First-principles data

r2SCAN ΔSCF on r2SCAN+rVV10 geometries run on hydroxylated wurtzite ZnO(0001) with a bridging OH density of 5.6 × 10¹⁴ cm⁻², Cl atom (in Cl3Zr; bonded to Zr, and to Zn of the surface; one of 2 alike) of the adsorbed product of the step O-H* + ZrCl4 → O-ZrCl3* + HCl, coverage = 0.92/nm2 (remark: not checked against measurements; the slab has an unscreened polarization field; the product may have lower forms) finished: Cl 2p3/2 core-level shift with respect to Zr-bound Cl in gaseous ZrCl4 = -4.13 eV, initial-state term of ΔE_B(Cl 2p3/2) relative to Cl attached to Zr in ZrCl4 gas = -2.86 eV, Cl 2p3/2 BE shift due to final-state effects, referenced to Cl bound to Zr in ZrCl4 vapor = -1.27 eV
PBE0-D3(BJ)//ωB97X-D3(BJ) run on gas-phase dissociative electron attachment e⁻ + AlH2(OiPr) → AlH2 + OiPr⁻ (remark: not checked against measurements) finished: thermochemical threshold E_th(0 K) = 3.10 eV
transition-state theory on rev-vdW-DF2//r2SCAN+rVV10 run on amorphous HfO2 with 6.7×10¹⁴ OH/cm², reaction O-H* + Hf(NMe2)4 → O-Hf(NMe2)3* + HNMe2 (Hf(NMe2)4 = tetrakis(dimethylamido)hafnium) at a full inhibitor layer of butylamine (bound by BuNH2 + OH* → C4H10N* + H2O; 4.2 per nm²), supercell area 1.19 nm², p_gas = 10 Pa (remark: not checked against measurements; a surface atom is drawn up, over an unknown barrier; an unconfirmed saddle; one patch of a glass that a learned potential made; with estimated vibrations) finished: Arrhenius activation energy E_a with the adsorbed state as initial state, T = 250 °C = 2.53 eV, log10 of the rate constant from the adsorbed state in s⁻¹ at 250 °C = -14.5, log10 of the rate constant of the reverse reaction in s⁻¹ at 250 °C = 10.8, log10 of the reaction probability at 250 °C = -28.5
PBEsol run on Ir [Fm-3m], kink in the step along [011] on the (100) surface, unreconstructed, from the vicinal (11 -2 1) surface with kinks 8.1 Å apart and terraces 9.9 Å wide, for the Ir atom with 6 neighbours within 3.25 Å finished: z − z_bulk (z along the outward normal of the vicinal surface) = -0.20 Å, average relative bond-length change Δd/d_bulk = -3.6 %, mean energy of the filled d states (E_F set to zero) = -2.77 eV